Calculated properties

## chalcopyrite MgSiP$_{2}$, Rh-on-Si substitution, 1 in 10
PBEsol+SOC results
net spin moment of the cell: 0.906 μB
largest spin moment on one atom: 0.219 μB
largest orbital moment on one atom, in size: 0.010 μB

## Ba$_{2}$Pt$_{2}$Al (R$\bar{3}$m, no. 166), (11$\bar{2}$0) surface plane, 4.4 Å film
HSE06 results
work function: 2.1 eV

## TaMnCoGa (F$\bar{4}$3m, no. 216), Ni-on-Co substitution, 1 in 8
r2SCAN results
lattice constant a: 5.904 Å
mean distance from the doped site to its 8 nearest neighbours: 2.567 Å
change in volume per atom: 0.321 %

## Pt$_{3}$NiAl$_{4}$ (P4/mmm, no. 123), neutral Pt vacancy defect (8-fold site), 32-atom cell
r2SCAN results
density of states within about 0.4 eV of the Fermi level: 0.360 states/eV per atom

## Hf4GeC2Bi (P-6m2), (11-20) surface, 8.3 Å film
PBEsol results
surface energy: 2.0 J/m²

## Si$_{3}$CSn$_{2}$ (Cm, no. 8), (0 1 0) surface plane, 3.8 Å film
PET-OMAD-S (machine-learned potential) results
surface energy: 0.9 J/m²

## CaIn$_{2}$SnO$_{6}$ (R3, no. 146), neutral interstitial F, 30-atom cell, from the pure elements
optPBE-vdW results
remark: doubtful: it includes the strain energy of another functional's geometry
formation energy: 0.0 eV

## SnGeSSe (P21/m), sheet, 1 layer
r2SCAN+rVV10 results
mean distance to the nearest neighbour: 2.512 Å
height between the outermost atoms: 8.148 Å
lattice constant a: 3.892 Å
lattice constant b: 4.458 Å